At the HSE06 level, BiAu2Ag2In2Sb (Amm2) (remark: doubtful: it includes the strain energy of another functional's geometry) shows a ΔH_mix relative to In2Au4BiSb (Amm2) and In2Ag4BiSb (Amm2) of 3.401 meV/atom.
According to PET-OMAD-S (machine-learned potential), In4Ag7AuBi2Sb2 (Cm) (remark: doubtful: the cell and its end members may not have kept one structure) has a ΔH_mix relative to In2Au4BiSb (Amm2) and In2Ag4BiSb (Amm2) of 0.411 meV/atom.